Calculated properties

1. Mo3Si (Pm-3n), vacancy-mediated osmium diffusion, substitutional on the Mo site, paired with V_Mo: RPBE on r²SCAN geometries (remark: the same calculation in r2SCAN missed its lab check; an upper bound) activation energy of diffusion at a fixed vacancy concentration 2.33 eV
2. B2Ta (P6/mmm), vacancy-mediated indium diffusion, substitutional on the Ta site, paired with V_Ta: RPBE on r²SCAN geometries (remark: the same calculation in r2SCAN missed its lab check) activation energy of diffusion at a fixed vacancy concentration 5.29 eV
3. IrSi (Pnma), vacancy-mediated tantalum diffusion, Ir-site species + V_Ir pair, cell setting with b < a < c: optB86b-vdW on r²SCAN geometries (remark: the same calculation in r2SCAN missed its lab check; an upper bound) activation energy of diffusion at a fixed vacancy concentration 2.92 eV
4. Al3Ni2 (P-3m1), vacancy-mediated scandium diffusion, starting from Sc_Ni + V_Ni, lowest-energy pair with Sc moved to the Al site: RPBE on r²SCAN geometries (remark: the same calculation in r2SCAN missed its lab check; may not be converged with the cell's size; an upper bound) activation energy of diffusion at a fixed vacancy concentration 0.81 eV
5. Mo2C (Pbcn), Ge migration by the vacancy mechanism, on Mo's site, paired with a vacancy of Mo, axes a < c < b: optB86b-vdW on r²SCAN geometries (remark: the same calculation in r2SCAN missed its lab check) activation energy of diffusion at a fixed vacancy concentration 2.32 eV
6. CTa2 (P-3m1), vacancy-mediated yttrium diffusion, substitutional on the Ta site, paired with V_Ta: PBEsol on r²SCAN geometries (remark: the same calculation in r2SCAN missed its lab check) activation energy of diffusion at a fixed vacancy concentration 2.98 eV
7. CMo (P-6m2), vacancy-mediated osmium diffusion, substitutional on the Mo site, paired with V_Mo: DFT-r2SCAN (remark: this method missed its lab check) activation energy of diffusion at a fixed vacancy concentration 3.09 eV
8. B2Zr (P6/mmm), vacancy-mediated antimony diffusion, substitutional on the Zr site, paired with V_Zr: DFT-r2SCAN (remark: this method missed its lab check; may not be converged with the cell's size; an upper bound) activation energy of diffusion at a fixed vacancy concentration 4.12 eV
9. MoP (P-6m2), Ge migration by the vacancy mechanism, on P's site, paired with a vacancy of P: PBEsol on r²SCAN geometries (remark: the same calculation in r2SCAN missed its lab check) activation energy of diffusion at a fixed vacancy concentration 1.88 eV
10. B2Nb (P6/mmm), vacancy-mediated palladium diffusion, substitutional on the Nb site, paired with V_Nb: optB86b-vdW on r²SCAN geometries (remark: the same calculation in r2SCAN missed its lab check; an upper bound) activation energy of diffusion at a fixed vacancy concentration 4.79 eV
11. RuSi (Pm-3m), Al migration by the vacancy mechanism, on Si's site, paired with a vacancy of Si: PBEsol on r²SCAN geometries (remark: the same calculation in r2SCAN missed its lab check) activation energy of diffusion at a fixed vacancy concentration 2.64 eV
12. Al3Sc (Pm-3m), Hf migration by the vacancy mechanism, starting from Hf on Al's site and a vacancy of Al, whose lowest pair has Hf moved to Sc's site: RPBE on r²SCAN geometries (remark: the same calculation in r2SCAN missed its lab check; an upper bound) activation energy of diffusion at a fixed vacancy concentration 0.96 eV
13. NTa2 (P-31m), vacancy-mediated zirconium diffusion, substitutional on the Ta site, paired with V_Ta: RPBE on r²SCAN geometries (remark: the same calculation in r2SCAN missed its lab check) activation energy of diffusion at a fixed vacancy concentration 3.43 eV
14. AlMo3 (Pm-3n), vacancy-mediated indium diffusion, substitutional on the Mo site, paired with V_Mo: PBEsol on r²SCAN geometries (remark: the same calculation in r2SCAN missed its lab check; an upper bound) activation energy of diffusion at a fixed vacancy concentration 2.46 eV
15. AlRu (Pm-3m), vacancy-mediated iridium diffusion, substitutional on the Al site, paired with V_Al: PBEsol on r²SCAN geometries (remark: the same calculation in r2SCAN missed its lab check; an upper bound; the vacancy wasn't relaxed in its final electronic state) activation energy of diffusion at a fixed vacancy concentration 3.04 eV
16. NbC (Fm-3m), V migration by the vacancy mechanism, on Nb's site, paired with a vacancy of Nb: DFT-r2SCAN (remark: this method missed its lab check) activation energy of diffusion at a fixed vacancy concentration 4.42 eV
17. RhSi (Pnma), vacancy-mediated scandium diffusion, Rh-site species + V_Rh pair, cell setting with b < a < c: DFT-r2SCAN (remark: this method missed its lab check; an upper bound) activation energy of diffusion at a fixed vacancy concentration 2.64 eV
18. NNb2 (P-31m), vacancy-mediated sodium diffusion, substitutional on the Nb site, paired with V_Nb: PBEsol on r²SCAN geometries (remark: the same calculation in r2SCAN missed its lab check) activation energy of diffusion at a fixed vacancy concentration 3.31 eV
19. MoN (Pnma), vacancy-mediated zinc diffusion, substituting for Mo, with an Mo vacancy partner, cell setting b < c < a: DFT-r2SCAN (remark: this method missed its lab check; the perfect host can distort, which makes this less sure; a structure wasn't relaxed in its final electronic state) activation energy of diffusion at a fixed vacancy concentration 2.46 eV
20. OsAl (Pm-3m), Mo migration by the vacancy mechanism, on Al's site, paired with a vacancy of Al: PBEsol on r²SCAN geometries (remark: the same calculation in r2SCAN missed its lab check) activation energy of diffusion at a fixed vacancy concentration 4.89 eV
21. AlIr (Pm-3m), vacancy-mediated gold diffusion, substitutional on the Al site, paired with V_Al: optB86b-vdW on r²SCAN geometries (remark: the same calculation in r2SCAN missed its lab check; may not be converged with the cell's size) activation energy of diffusion at a fixed vacancy concentration 2.48 eV
22. NiSi (Pnma), vacancy-mediated osmium diffusion, Ni-site species + V_Ni pair, cell setting with b < a < c: optB86b-vdW on r²SCAN geometries (remark: the same calculation in r2SCAN missed its lab check) activation energy of diffusion at a fixed vacancy concentration 2.94 eV
23. NNb (P-6m2), vacancy-mediated rhodium diffusion, substitutional on the Nb site, paired with V_Nb: DFT-r2SCAN (remark: this method missed its lab check) activation energy of diffusion at a fixed vacancy concentration 1.86 eV
24. NV (P-6m2), vacancy-mediated gold diffusion, substitutional on the N site, paired with V_N: PBEsol on r²SCAN geometries (remark: the same calculation in r2SCAN missed its lab check; an upper bound) activation energy of diffusion at a fixed vacancy concentration 2.53 eV
25. NbSi2 (P6222), K migration by the vacancy mechanism, on Si's site, paired with a vacancy of Si: RPBE on r²SCAN geometries (remark: the same calculation in r2SCAN missed its lab check) activation energy of diffusion at a fixed vacancy concentration 0.23 eV
26. SiTi (Pnma), vacancy-mediated cobalt diffusion, substituting for Si, with an Si vacancy partner, cell setting b < c < a: DFT-r2SCAN (remark: this method missed its lab check) activation energy of diffusion at a fixed vacancy concentration 2.63 eV